Ti3N4 in R-3m, on the lattice of Zr3N4 | PET-OMAD-S (machine-learned potential) (remark: without LO-TO splitting) | highest zone-center phonon frequency: 542 cm-1
Ba₂Pb₂P₂O in #139 | SCAN (remark: doubtful: it includes the strain energy of another functional's geometry) | formation energy: -0.98 eV/atom
SnPbGe2 in Pmc21, +1.6% biaxial strain in the (001) plane | PET-OMAD-S (machine-learned potential) | volume: 30.8 Å³/atom
Cd₄SSeTe₂ in #121 | DFT (PBEsol) | formation energy: -0.47 eV/atom
V4GaGeC2 in P-6m2 | MS0 (remark: doubtful: it includes the strain energy of another functional's geometry) | formation energy: -0.51 eV/atom
NaGaAs in C2/m | MS0 | volume: 23.2 Å³/atom
NbSi₃C₃Sn in #6 | DFT-LDA | density of states within about 0.2 eV of the Fermi level: 0.348 states/eV per atom
HfTi2ZrO8 in Imm2 | DFT (PBEsol) | lowest optical phonon at the zone centre (negative if imaginary): 56.93 cm⁻¹
RbKAu₂C₄ in #139 | DFT (PBEsol) | formation energy: 0.26 eV/atom
Bi₂OS₂ in #129 | rVV10 (remark: without LO-TO splitting) | highest zone-center phonon frequency: 446 cm-1
M'-gadolinium orthotantalate, strained +3% in shear between [010] and [100] | HSE06 hybrid DFT | lowest optical phonon at the zone centre (negative if imaginary): 104.0 cm⁻¹
Cd2HgSe2Te in Cm | r2SCAN meta-GGA | mean electron effective mass: 0.05 m_e